Computed values

compound & space group & theory & remark & formation energy [eV/atom] \\
\hline
AsSbSeTe$_2$ & Imm2, #44 & PBE+D3 & doubtful: it includes the strain energy of another functional's geometry & 0.06 \\